DFT results

Crystal, Symmetry, Theory, Result
LiScO₂ (lithium scandate), I4₁/amd, r2SCAN, net magnetization 0.00 μB per atom
GdMg₆Ag, Fm3̄m, r2SCAN, E_f 0.04 eV per atom
Ta₂WGeC, Cmcm, r2SCAN, cell volume per atom 14.3 Å3/atom
HfSnO3, R-3c, r2SCAN+rVV10, ρ 8.47 g/cc; cohesive energy per atom 6.40 eV per atom
wolframite-type gallium tantalate, -, r2SCANh, E_f -2.71 eV per atom
Sc₂NH₃, P3̄m1, r2SCAN, cell volume per atom 8.1 Å3/atom
GaCrWO₆, Cmmm, r2SCAN+U, cell volume per atom 10.4 Å3/atom
K₃AgAu₂Bi₂, C2/m, r2SCAN+rVV10, K0 24 GPa
LuBiWO6, Cc, HSE06, cell volume per atom 13.2 Å3/atom
Ti₂CoAu₂, I4/mmm, r2SCAN, ρ 11.65 g/cc; signed distance to the hull of all other phases (positive above) 35 meV per atom; cohesive energy per atom 4.61 eV per atom; N(EF) 0.35 per eV per atom
NdMgAg₂, R3̄m, r2SCAN, signed distance to the hull of all other phases (positive above) -8 meV per atom; N(EF) 0.81 per eV per atom
Lu₂Fe₂Ga₁₁, I4/mmm, r2SCAN, site magnetic moment (max.) 2.32 μ_B; saturation magnetic polarisation Js 0.00 T; magnitude of the spin polarisation of the Fermi-level density of states 0.0 %; energy gain of the FM state over the most stable alternative spin configuration -60 meV per magnetic atom